[PBEsol] α-cristobalite SiO2(101) with 4.9 single silanols per nm², band of the O-H stretch of OH bonded to Si (one mode per cell) at the reacting site before the step O-SiMe3* + WF6 → O-WF5* + SiMe3F (earlier: SiMe3(NMe2) binds at O-H and loses NMe2 as HNMe2), 1.6 nm² cell: mean length of the stretching bonds = 0.975 Å